Computed values

formula & system & method & remark & initial-state indium 1s core-electron binding energy minus its mean value in the film without defects [eV] & initial-state indium 1s core-electron binding energy minus that of the same atom without the defect [eV] \\
\hline
non-crystalline In-Zn oxide of metal composition In:Zn = 5:1 & In atom (bonded to 5 O; to 6 O without the defect; 2.38 Å from the defect) at an O vacancy (charge +2; the missing O was bonded to 3 In; nearest metals In at 2.3 Å, In at 2.4 Å, In at 2.4 Å, In at 3.2 Å and In at 3.5 Å) & r2SCAN meta-GGA & not checked against measurements; a learned potential made the glass; without the cell's charged background, about 0.2 eV higher per unit of positive charge; with the core hole its sign may differ & 0.05 & 0.47 \\
non-crystalline In-Ga oxide of metal composition In:Ga = 2:1 & In atom (bonded to 6 O; 3.94 Å from the defect) at two interstitial H from a split H2 (charge 0; as one H on metal and a hydroxyl; the metals nearest to either H are In at 1.8 Å, Ga at 2.6 Å, In at 2.7 Å, In at 2.7 Å and In at 2.8 Å) & r2SCAN meta-GGA & not checked against measurements; a learned potential made the glass; with the core hole its sign may differ & 0.08 & 0.18 \\
amorphous In-Zn oxide (In:Zn = 1:2) & In atom (bonded to 6 O; 3.81 Å from the defect) at interstitial H (charge -1; as H on metal; nearest metals Zn at 1.7 Å, Zn at 2.0 Å, In at 2.0 Å, In at 2.8 Å and Zn at 3.3 Å) & r2SCAN meta-GGA & not checked against measurements; a learned potential made the glass; it may ionize in a larger cell; usually not the lowest form at this charge; without the cell's charged background, about 0.2 eV higher per unit of positive charge; with the core hole its sign may differ & -0.89 & -0.19 \\
non-crystalline In-Ga oxide of metal composition In:Ga = 3:1 & In atom (bonded to 6 O; 3.62 Å from the defect) at an O vacancy with one H 3.6 Å away (charge -1; as H on metal; the missing O was bonded to 3 In and 1 Ga; the metals nearest to the vacant site are Ga at 1.3 Å, In at 1.7 Å, In at 2.6 Å, In at 2.6 Å and In at 3.7 Å) & r2SCAN meta-GGA & not checked against measurements; a learned potential made the glass; metals trap two of the electrons, and in HSE06 such forms are almost never as stable as charge +1; without the cell's charged background, about 0.2 eV higher per unit of positive charge; with the core hole its sign may differ & -0.17 & 0.01 \\
non-crystalline In-Zn oxide of metal composition In:Zn = 2:1 & In atom (bonded to 5 O; 3.73 Å from the defect) at interstitial H (charge +1; as a hydroxyl; nearest metals In at 2.6 Å, In at 2.7 Å, In at 3.0 Å, In at 3.1 Å and In at 3.1 Å) & r2SCAN meta-GGA & not checked against measurements; a learned potential made the glass; includes a lasting rearrangement of the glass; without the cell's charged background, about 0.2 eV higher per unit of positive charge; with the core hole its sign may differ & -0.47 & 0.31 \\
non-crystalline In-Ga oxide of metal composition In:Ga = 1:2 & In atom (neighbours O at 2.05, 2.06, 2.10, 2.18 and 2.27 Å; nearest metal Ga at 3.25 Å; 2.58 Å from the defect) at interstitial H (charge +1; as a hydroxyl; nearest metals Ga at 2.4 Å, In at 2.6 Å, Ga at 3.1 Å, Ga at 3.2 Å and In at 3.2 Å) & r2SCAN meta-GGA & not checked against measurements; a learned potential made the glass; includes a lasting rearrangement of the glass; without the cell's charged background, about 0.2 eV higher per unit of positive charge; with the core hole its sign may differ & 0.21 & 0.42 \\
amorphous In-Ga-Zn-O (In:Ga:Zn = 2:3:1) & In atom (bonded to 6 O; 3.89 Å from the defect) at an O vacancy holding one H (charge +1; as H on metal; the missing O was bonded to 1 In, 2 Ga and 1 Zn; nearest metals Ga at 1.8 Å, Zn at 2.2 Å, In at 2.4 Å, Ga at 3.1 Å and Zn at 3.5 Å) & r2SCAN meta-GGA & not checked against measurements; a learned potential made the glass; includes a lasting rearrangement of the glass; without the cell's charged background, about 0.2 eV higher per unit of positive charge; with the core hole its sign may differ & -0.38 & -0.12 \\
amorphous In-Ga-Zn-O (In:Ga:Zn = 4:1:1) & In atom (bonded to 6 O; 3.83 Å from the defect) at an O vacancy holding one H (charge -1; as H on metal; the missing O was bonded to 2 In, 1 Ga and 1 Zn; nearest metals Zn at 2.0 Å, In at 2.2 Å, In at 2.3 Å, Ga at 2.5 Å and Ga at 3.3 Å) & r2SCAN meta-GGA & not checked against measurements; a learned potential made the glass; it may ionize in a larger cell; metals trap two of the electrons, and in HSE06 such forms are almost never as stable as charge +1; without the cell's charged background, about 0.2 eV higher per unit of positive charge; with the core hole its sign may differ & 0.51 & 0.00 \\
In$_2$O$_3$ with an amorphous structure & In atom (bonded to 5 O; 3.65 Å from the defect) at an O vacancy with one H 2.1 Å away (charge -1; as H on metal; the missing O was bonded to 3 In; the metals nearest to the vacant site are In at 1.6 Å, In at 1.8 Å, In at 2.1 Å, In at 3.6 Å and In at 3.8 Å) & r2SCAN meta-GGA & not checked against measurements; a learned potential made the glass; it may ionize in a larger cell; metals trap two of the electrons, and in HSE06 such forms are almost never as stable as charge +1; without the cell's charged background, about 0.2 eV higher per unit of positive charge; with the core hole its sign may differ & -0.12 & 0.01 \\
low-density a-InGaZnO$_4$ model with ρ = 5.53 g·cm⁻³ & In atom (bonded to 4 O; to 6 O without the defect; 2.31 Å from the defect) at an O vacancy with one H 3.2 Å away (charge -1; as H on metal; the missing O was bonded to 3 In and 1 Ga; the metals nearest to the vacant site are Zn at 1.4 Å, In at 1.8 Å, In at 2.3 Å, Ga at 3.0 Å and Ga at 3.5 Å) & r2SCAN meta-GGA & not checked against measurements; a learned potential made the glass; metals trap two of the electrons, and in HSE06 such forms are almost never as stable as charge +1; includes a lasting rearrangement of the glass; without the cell's charged background, about 0.2 eV higher per unit of positive charge; with the core hole its sign may differ & 0.50 & 0.53 \\
amorphous In-Ga-Zn-O (In:Ga:Zn = 3:1:1) & In atom (bonded to 6 O; 3.65 Å from the defect) at an O vacancy holding two H (charge 0; as two H on metals; the missing O was bonded to 2 In and 1 Ga; nearest metals In at 1.8 Å, Ga at 2.0 Å, In at 2.9 Å, Zn at 3.1 Å and In at 3.3 Å) & r2SCAN meta-GGA & not checked against measurements; a learned potential made the glass; includes a lasting rearrangement of the glass; with the core hole its sign may differ & -0.47 & -0.14 \\
amorphous In-Ga-Zn-O (In:Ga:Zn = 10:1:1) & In atom (bonded to 6 O; 2.35 Å from the defect) at an O vacancy (charge +2; the missing O was bonded to 3 In and 1 Ga; nearest metals Ga at 2.0 Å, In at 2.3 Å, In at 2.4 Å, In at 2.9 Å and In at 3.5 Å) & r2SCAN meta-GGA & not checked against measurements; a learned potential made the glass; includes a lasting rearrangement of the glass; without the cell's charged background, about 0.2 eV higher per unit of positive charge; with the core hole its sign may differ & -0.35 & -0.26 \\
amorphous In-Ga-Zn-O (In:Ga:Zn = 3:2:1) & In atom (bonded to 5 O; to 6 O without the defect; 2.57 Å from the defect) at an O vacancy holding one H (charge +1; as H on metal; the missing O was bonded to 2 In and 2 Ga; nearest metals Ga at 1.8 Å, Ga at 2.1 Å, In at 2.5 Å, In at 2.6 Å and In at 3.6 Å) & r2SCAN meta-GGA & not checked against measurements; a learned potential made the glass; without the cell's charged background, about 0.2 eV higher per unit of positive charge; with the core hole its sign may differ & 0.41 & 0.28 \\
non-crystalline In-Zn oxide of metal composition In:Zn = 1:3 & In atom (bonded to 5 O; to 6 O without the defect; 2.34 Å from the defect) at an O vacancy holding one H (charge -1; as H on metal; the missing O was bonded to 2 In and 2 Zn; nearest metals Zn at 2.1 Å, In at 2.2 Å, In at 2.3 Å, Zn at 2.8 Å and Zn at 3.0 Å) & r2SCAN meta-GGA & not checked against measurements; a learned potential made the glass; it may ionize in a larger cell; metals trap two of the electrons, and in HSE06 such forms are almost never as stable as charge +1; without the cell's charged background, about 0.2 eV higher per unit of positive charge; with the core hole its sign may differ & 0.31 & 0.10 \\
amorphous In-Ga-Zn-O (In:Ga:Zn = 5:1:6) & In atom (neighbours O at 2.11, 2.16, 2.17 and 2.21 Å; H at 1.77 Å; nearest metal Zn at 2.98 Å; 1.77 Å from the defect) at an O vacancy holding two H (charge 0; as two H on metals; the missing O was bonded to 1 In and 2 Zn; nearest metals Zn at 1.9 Å, In at 2.1 Å, Zn at 2.1 Å, Zn at 2.8 Å and Zn at 3.0 Å) & r2SCAN meta-GGA & not checked against measurements; a learned potential made the glass; includes a lasting rearrangement of the glass; with the core hole its sign may differ & 0.10 & 0.20 \\